We ran LDA on Y3Zr2Sn2Sb (Cmcm) and found that its repulsion by spin fluctuations μₛ is 0.32.